Simulation summary

Compound  Space group  System  Theory  Result
AlRe4O12  No. 14  -  DFT (r2SCAN)  density 8.72 g/cm³; energy above competing phases 91 meV/atom; cohesive energy 5.86 eV/atom; states at Fermi level 0.35 per eV per atom
CaHfGe2  No. 11  -  DFT (r2SCAN)  density 7.25 g/cm³; energy above competing phases 98 meV/atom; cohesive energy 4.68 eV/atom; states at Fermi level 0.46 per eV per atom
TiAlSi2C3N  P3m1  -  DFT (r2SCAN)  density 3.59 g/cm³; energy above competing phases 177 meV/atom; cohesive energy 6.28 eV/atom
MnCoGa2  P4/mmm  -  DFT (r2SCAN)  density 8.22 g/cm³; energy above competing phases 49 meV/atom; cohesive energy 3.59 eV/atom; states at Fermi level 0.40 per eV per atom
FeCoAl3  Cmmm  -  DFT (r2SCAN)  density 5.39 g/cm³; energy above competing phases 19 meV/atom; cohesive energy 4.38 eV/atom; states at Fermi level 0.12 per eV per atom
Cu4Mg3Fe2Al8Te20  No. 121  -  DFT (r2SCAN)  density 4.79 g/cm³; energy above competing phases 37 meV/atom; cohesive energy 3.31 eV/atom
Cu2GeSb2S6  No. 5  -  optB86b-vdW  density 4.08 g/cm³; energy above competing phases 72 meV/atom
AgGa4P3Se2  No. 5  -  r2SCAN+rVV10  density 4.88 g/cm³; energy above competing phases 35 meV/atom; cohesive energy 3.61 eV/atom
TiNb2Co4Zn  P4/mmm  -  DFT-PBEsol  density 8.53 g/cm³; energy above competing phases 115 meV/atom; states at Fermi level 0.85 per eV per atom
MoTcBr7  P21/m  -  r2SCAN+rVV10  density 4.84 g/cm³; energy above competing phases 3 meV/atom; cohesive energy 3.21 eV/atom
CaGeBi2  No. 122  -  r2SCAN+rVV10  density 6.62 g/cm³; energy above competing phases 310 meV/atom; cohesive energy 3.01 eV/atom; states at Fermi level 0.15 per eV per atom
In2V2Te5  No. 194  -  r2SCAN+rVV10  density 5.89 g/cm³; energy above competing phases 3 meV/atom; cohesive energy 3.59 eV/atom
Cu5GaO3S  No. 29  -  r2SCAN+rVV10  density 5.70 g/cm³; energy above competing phases 121 meV/atom; cohesive energy 4.27 eV/atom; states at Fermi level 0.04 per eV per atom
Sr2ZnSiS5  P21  -  DFT (r2SCAN)  density 3.27 g/cm³; energy above competing phases 49 meV/atom; cohesive energy 4.31 eV/atom
NiSi2S5  No. 63  -  r2SCAN+rVV10  density 2.85 g/cm³; energy above competing phases 57 meV/atom; cohesive energy 4.38 eV/atom
Ta2O2N  P21/m  no spin  DFT (r2SCAN)  density 10.89 g/cm³; cohesive energy 7.11 eV/atom; states at Fermi level 0.258 per eV per atom
SrScRhS4  P21/m  no spin  DFT (r2SCAN)  density 4.31 g/cm³; cohesive energy 4.98 eV/atom
OsRe3O8  No. 71  -  DFT (r2SCAN)  density 11.26 g/cm³; energy above competing phases 185 meV/atom; cohesive energy 5.86 eV/atom; states at Fermi level 0.42 per eV per atom
HfZr2C  No. 8  -  DFT (r2SCAN)  density 8.42 g/cm³; energy above competing phases 13 meV/atom; cohesive energy 6.90 eV/atom; states at Fermi level 0.47 per eV per atom
HgCoS2  No. 160  -  DFT (r2SCAN)  density 6.19 g/cm³; energy above competing phases 95 meV/atom; cohesive energy 3.07 eV/atom
Sc2SnGe  C2/m  -  DFT (r2SCAN)  density 5.62 g/cm³; energy above competing phases 84 meV/atom; cohesive energy 4.51 eV/atom; states at Fermi level 0.28 per eV per atom
Au2RuO5  No. 74  -  r2SCAN+rVV10  density 8.35 g/cm³; energy above competing phases 61 meV/atom; cohesive energy 4.08 eV/atom
SrAuSnF7  No. 7  -  DFT (r2SCAN)  density 5.91 g/cm³; energy above competing phases 45 meV/atom; cohesive energy 4.24 eV/atom
Cs3MgInSn3  No. 11  non-spin-polarized  DFT (r2SCAN)  density 3.98 g/cm³; cohesive energy 2.31 eV/atom
BaPdAl2O5  No. 5  -  DFT (r2SCAN)  density 4.81 g/cm³; energy above competing phases 67 meV/atom; cohesive energy 5.71 eV/atom
ZrO  No. 193  non-spin-polarized  DFT (r2SCAN)  density 6.97 g/cm³; cohesive energy 7.05 eV/atom; states at Fermi level 0.286 per eV per atom
Mg5VO6  No. 164  -  DFT (r2SCAN)  density 3.96 g/cm³; energy above competing phases 6 meV/atom; cohesive energy 5.37 eV/atom
AuGaTiS4  No. 2  -  r2SCAN+rVV10  density 4.54 g/cm³; energy above competing phases 128 meV/atom; cohesive energy 4.26 eV/atom
Y2MoO7  No. 71  -  r2SCAN+rVV10  density 5.09 g/cm³; energy above competing phases 343 meV/atom; cohesive energy 6.06 eV/atom
TiCo2Zn  No. 225  non-spin-polarized  DFT (r2SCAN)  density 8.11 g/cm³; cohesive energy 4.17 eV/atom; states at Fermi level 0.138 per eV per atom
Cu2RuO6  No. 2  -  DFT (r2SCAN)  density 5.25 g/cm³; energy above competing phases 55 meV/atom; cohesive energy 4.17 eV/atom; states at Fermi level 0.12 per eV per atom
HfCuAg2  No. 225  -  DFT (r2SCAN)  density 11.33 g/cm³; energy above competing phases 221 meV/atom; cohesive energy 3.88 eV/atom; states at Fermi level 0.64 per eV per atom